DFT results

Within HSE06, MgCd2ZnSi4As8 in P-4 is found to have an atomic volume of 23.2 Å³/atom. Within r2SCAN, Ba2SnMo2O10 in P-1 (NM calculation) is found to have an atomic volume of 17.3 Å³/atom. Within r2SCAN, Zr2CrMn2Pd13 in P-62m is found to have an atomic volume of 15.4 Å³/atom. CuAu2GeP2 in Pc was studied in r²SCAN+rVV10, where its atomic volume equals 18.0 Å³/atom. YMg3N3 in R-3m was studied in r2SCAN, where its atomic volume equals 13.2 Å³/atom. Y2Ti3B2 in P2_1/c was studied in r2SCAN, where its atomic volume equals 17.9 Å³/atom. Ba3NiTe4 in I-4m2 was studied in r2SCAN, where its atomic volume equals 37.5 Å³/atom. Within r2SCAN, Co5Pd8S14 in C222 is found to have an atomic volume of 18.6 Å³/atom. AlCr3Te6 in P-31m was studied in r2SCAN, where its atomic volume equals 25.7 Å³/atom. BaMg2Te3 in C2/m was studied in r2SCAN, where its atomic volume equals 38.3 Å³/atom. Ni2Bi3 in R-3c was studied in r2SCAN, where its atomic volume equals 22.2 Å³/atom. Within r²SCAN+rVV10, Sr3MgAs6O18I2 in P3 is found to have an atomic volume of 15.7 Å³/atom.